DFT results

1. Ru2Ge3 in P-4c2, (001) surface, ending in half a plane of Ru over 2 Ge, from the bulk band edges: HSE06 electron affinity χ 3.13 eV